Ag6Ni2RhAu3 (space group Cmmm); AM05 (remark: doubtful: it includes the strain energy of another functional's geometry); energy relative to the composition-weighted average of Ag2NiAu and Ag2RhAu in their P4/mmm forms: 4.180 meV/atom